Simulation summary

formula & case & theory & mean QTAIM (Bader) atomic charge of added I bonded to 3 W [e] & mean length of the I-W bonds formed by added I with W coordination number 3 [angstrom] \\
\hline
I-covered W(110) at a coverage of 3.5 I atoms/nm², starting from the clean surface & periodic surface cell, 0.85 nm² in area & r2SCAN+rVV10 & -0.43 & 2.864 \\